{"compound": "CsPO₃", "space_group": "No. 71", "method": "HSE06", "highest zone-center phonon frequency of the computed cell [cm-1]": 1299}
{"compound": "MgFe₂O₃", "space_group": "No. 12", "system": "under 4.5 GPa", "method": "PET-OMat-S (machine-learned potential)", "remark": "not the ground state; doubtful", "highest zone-center phonon frequency of the computed cell [cm-1]": 527.7}
{"compound": "KTlInTaSe₄", "space_group": "No. 23", "method": "r2SCAN+D3(BJ)", "highest zone-center phonon frequency of the computed cell [cm-1]": 277.2, "ΔE_mix vs. I4̄2m KTl₂TaSe₄ and I4̄2m KIn₂TaSe₄ [meV atom⁻¹]": -1.988}
{"compound": "SrCaSb₂N₂", "space_group": "No. 6", "method": "r²SCAN", "highest zone-center phonon frequency of the computed cell [cm-1]": 654.1, "ΔE_mix vs. P21/m CaSbN and P21/m SrSbN [meV atom⁻¹]": 23.45}
{"compound": "ordered HgSe₀.₅S₀.₅", "space_group": "No. 65", "method": "PBEsol", "highest zone-center phonon frequency of the computed cell [cm-1]": 269.6, "ΔE_mix vs. P42/mnm HgS and P42/mnm HgSe [meV atom⁻¹]": 2.253}
{"compound": "ordered HgSe₀.₂₅S₀.₇₅", "space_group": "No. 38", "method": "Stillinger-Weber (force field)", "highest zone-center phonon frequency of the computed cell [cm-1]": 441.5, "ΔE_mix vs. P42/mnm HgS and P42/mnm HgSe [meV atom⁻¹]": 5.736}
{"compound": "NaTi₂BiO₆", "space_group": "No. 146", "method": "SevenNet-0 (machine-learned potential)", "highest zone-center phonon frequency of the computed cell [cm-1]": 756.0}
{"compound": "La3As2", "space_group": "C2/m", "method": "MACE-MPA-0 (machine-learned potential)", "highest zone-center phonon frequency of the computed cell [cm-1]": 162.4}
{"compound": "Al", "space_group": "No. 166", "method": "PET-OMAD-S (machine-learned potential)", "highest zone-center phonon frequency of the computed cell [cm-1]": 419.3}
{"compound": "Na₃EuBi₂S₆", "space_group": "No. 12", "method": "r²SCAN", "remark": "doubtful: the cells may be in different spin or electronic states, so their differences needn't come from the stated change", "highest zone-center phonon frequency of the computed cell [cm-1]": 249.1}
{"compound": "Rb₂K₃NaF₆", "space_group": "No. 5", "method": "PET-MAD-S 1.6 (machine-learned potential)", "highest zone-center phonon frequency of the computed cell [cm-1]": 342.3}
{"compound": "Ba₃CaFeRuO₉", "space_group": "No. 156", "method": "MACE-MPA-0 (machine-learned potential)", "highest zone-center phonon frequency of the computed cell [cm-1]": 694.5, "ΔE_mix vs. P3̄m1 Ba₃CaRu₂O₉ and P3̄m1 Ba₃CaFe₂O₉ [meV atom⁻¹]": -38.49}
{"compound": "BN", "space_group": "F-43m", "method": "PBEsol+D4", "highest zone-center phonon frequency of the computed cell [cm-1]": 1160}
{"compound": "HfSe2", "space_group": "Fddd", "method": "PBEsol", "highest zone-center phonon frequency of the computed cell [cm-1]": 240.4}
{"compound": "ScGaS3", "space_group": "P21/m", "method": "HSE06+D3", "highest zone-center phonon frequency of the computed cell [cm-1]": 410.9}
{"compound": "K₂GaCoO₄", "space_group": "No. 6", "system": "lattice fixed to that of K₂AuCoO₄", "method": "r²SCAN", "highest zone-center phonon frequency of the computed cell [cm-1]": 648.0, "highest spin magnetic moment among all atomic sites [Bohr magnetons]": 1.743}